Simulation summary

[r²SCAN molecular dynamics] initially bare cubic TaN(100), then modified (added F: 10.4 per nm²), recoil ejection of F from the surface, one trajectory with 6.123 eV imparted along the outward normal to the topmost atom, F, held to the surface by 1 F-Ta bond, 0.77 nm² surface cell at 0 K: instantaneous E_k of F in the surface-normal direction at 7.21 fs = 4.36 eV, instantaneous E_k of F in the surface-normal direction at 16.39 fs = 2.39 eV, instantaneous E_k of F in the surface-normal direction at 28.96 fs = 1.29 eV, instantaneous E_k of F in the surface-normal direction at 42.3 fs = 0.90 eV, instantaneous E_k of F in the surface-normal direction at 59.14 fs = 0.72 eV